DFT results

Within r2SCAN, Pd14CuBi [No. 38] is found to have a lattice constant a of 9.105 Å, a lattice constant b of 5.631 Å and a lattice constant c of 9.538 Å. Within r2SCAN, the Pb_Al defect (next to 6 Al, 4 Ni and 4 Ru) in RuRhNiAl3 [No. 99] (dopant: Pb, 8.33%) is found to have a lattice constant a of 3.014 Å, a lattice constant c of 8.710 Å, a mean distance from the doped site to its 14 nearest neighbours of 2.797 Å and a change in volume per atom of 3.201 %. The Cr_Nb defect in ZrNbV2Ge2 [No. 99] (1/4 substitution) was studied in r2SCAN, where its lattice constant a equals 3.652 Å, its lattice constant c equals 7.210 Å, its mean distance from the doped site to its 5 nearest neighbours equals 2.700 Å and its change in volume per atom equals -0.145 %. NiB4 [No. 166] was studied in r2SCAN, where its lattice constant a equals 2.901 Å and its lattice constant c equals 14.97 Å. Within r2SCAN, BaScAuSe3 [No. 11] is found to have a lattice constant a of 8.316 Å, a lattice constant b of 4.115 Å and a lattice constant c of 9.484 Å. The Pb_Ti defect in HfTi2N [No. 65] (1/18 substitution) was studied in r2SCAN, where its lattice constant a equals 4.605 Å, its lattice constant b equals 8.538 Å, its lattice constant c equals 3.065 Å, its mean distance from the doped site to its 2 nearest neighbours equals 2.554 Å and its change in volume per atom equals 1.661 %. As substituting for Te (next to 3 Cd and 1 Mg) in Mg3Cd3S4Te2 [P3m1] (1 in 8) was studied in r2SCAN, where its lattice constant a equals 4.219 Å, its lattice constant c equals 20.96 Å, its mean distance from the doped site to its 4 nearest neighbours equals 2.581 Å and its change in volume per atom equals -1.211 %. Within PBEsol, P substituting for S (site 2 of 3) in Pb2STe [P1] (1 in 6) is found to have a lattice constant a of 4.322 Å, a lattice constant b of 7.518 Å, a lattice constant c of 11.58 Å, a mean distance from the doped site to its 6 nearest neighbours of 2.917 Å and a change in volume per atom of -1.161 %. The Mn_Cu defect in Cu2ZnSiS2Se2 [No. 5] (1/8 substitution) was studied in PBEsol, where its lattice constant a equals 11.95 Å, its lattice constant b equals 5.346 Å, its lattice constant c equals 5.362 Å, its mean distance from the doped site to its 4 nearest neighbours equals 2.365 Å and its change in volume per atom equals 0.970 %. Within r2SCAN, the In_Si defect (next to 2 Ge and 2 Si) in SnGe3Si6 [No. 119] (1/30 substitution) is found to have a lattice constant a of 3.978 Å, a lattice constant c of 28.32 Å, a mean distance from the doped site to its 4 nearest neighbours of 2.567 Å and a change in volume per atom of 1.170 %. The Cl_O defect (site 1 of 6) in CdHg2SeO6 [No. 2] (1/24 substitution) was studied in HSE06, where its lattice constant a equals 6.941 Å, its lattice constant b equals 7.165 Å, its lattice constant c equals 7.743 Å, its mean distance from the doped site to its nearest neighbour equals 2.538 Å and its change in volume per atom equals 3.949 %. ZrRuCoGa [F-43m] was studied in r2SCAN, where its lattice constant a equals 6.143 Å.